DFT results

Within r2SCAN on HSE06 geometries, Ti_i in Si (charge +2, spin 1, about C3v symmetry, nucleus: Si with 4 Si at 2.35 to 2.36 Å, 5.95 Å from the atom with the most spin, mean of 3 alike) (remark: the isotropic part lacks core polarization) is found to have a ²⁹Si isotropic hyperfine coupling constant of -4.42 MHz and a ²⁹Si anisotropic HFCC A_aniso (A∥ = A_iso + 2A_aniso) of -0.30 MHz.